Simulation summary

## (101) surface of α-cristobalite SiO2 with a single-silanol density of 4.9 nm⁻², O atom (in C2H6GaO3; bonded to 2 O) of the adsorbed product of the step O-GaMe2* + O3 → O-GaMe(CH2-OOOH)* (earlier: GaMe3 binds at O-H and loses Me as CH4), 0.61 nm⁻² coverage
r²SCAN on r²SCAN+rVV10 geometries results
remark: the product may have lower forms
Bader charge on O in the ground state: -0.07 e

## monoclinic HfO2 (P21/c), As on O's site, charge +1, on the O site with 3 Hf at 2.04 to 2.14 Å
r2SCAN results
average net Bader charge of 2 oxygen atoms at a distance of 2.8 Å from the defect centre: -1.33 e
average net Bader charge of 2 oxygen atoms at a distance of 2.9 Å from the defect centre: -1.33 e
Bader partial charge q on one oxygen atom lying 3.1 Å from the defect center: -1.35 e
Bader partial charge q on one hafnium atom lying 3.2 Å from the defect center: 2.57 e
average net Bader charge of 2 oxygen atoms at a distance of 3.3 Å from the defect centre: -1.33 e
Bader partial charge q on one oxygen atom lying 3.5 Å from the defect center: -1.29 e

## sapphire (Al2O3), Ga_Al defect, charge 0, atom: O with 3 Al at 1.85 to 1.97 Å and 1 Ga at 1.90 Å, 1.9 Å from the defect
r2SCAN results
ground-state Bader charge of O: -1.57 e
Δq_Bader(O) relative to the pristine bulk: 0.11 e